* F<sub>6</sub>ReSr (Fm-3m): DFT (PBEsol) G<sub>H</sub> 18.50 GPa, E<sub>VRH</sub> 49.70 GPa, C<sub>11</sub> 136.9 GPa, C<sub>12</sub> 10.85 GPa, C<sub>44</sub> 5.41 GPa, maximum atom-resolved spin moment 1.704 μ_B
* A15 IrNb<sub>3</sub>, sodium on the niobium site, sublattice concentration 1/24: r2SCAN meta-GGA density of states within about 0.4 eV of the Fermi energy 0.644 states/eV per atom
* Hf6ZrNbN8 (Cm), neutral Zr-on-Hf antisite (site 2 of 6), 48-atom cell, from the pure elements: DFT (PBEsol) defect formation enthalpy ΔH<sub>f</sub> -0.16 eV
* Mg<sub>2</sub>SSe<sub>4</sub>Zn<sub>3</sub> (R3m): HSE06 hybrid DFT V/N 23.7 A^3/atom
* potassium hexachlorocadmate (R-3c), neutral lithium interstitial defect, supercell size: 44 atoms: DD-RSH-CAM (remark: doubtful: the k-mesh, or the interpolation on it, may be too coarse) theoretical width of the largest electronic gap close to E<sub>F</sub> 5.966 eV
* As<sub>2</sub>GeTe<sub>4</sub> (R-3m), iron on the germanium site, doped with 25% iron: DFT-LDA total magnetization of the cell 4 μ_B, maximum atom-resolved spin moment 2.991 μ_B
* CaGa<sub>3</sub>Zn (I-4m2): r2SCAN+D4 density of states within about 0.2 eV of the Fermi energy 0.189 states/eV per atom
* Rh5Ge2Si (Pbam), Zn substituting for Si, 1 in 4: DFT (PBEsol) density of states within about 0.4 eV of the Fermi energy 0.549 states/eV per atom
* CdMgTe<sub>2</sub> (R3m), silver on the magnesium site (site 1 of 2), sublattice concentration 1/8: DD-r2SCANH (remark: doubtful) total magnetization of the cell 0.000 μ_B, maximum atom-resolved spin moment 0.000 μ_B
* AlInS<sub>3</sub> (C2/m), nanosheet, 2 ML: HISS+SOC valence band maximum below the vacuum level 8.04 eV
* germanium diiodide (P-3m1), nanosheet, 2 ML: rev-vdW-DF2 conduction band minimum below the vacuum level 3.96 eV
* HfN<sub>2</sub>Ti(100) surface (C2/m), 9.3 Å thick: r2SCAN meta-GGA surface energy 2.82 J m-2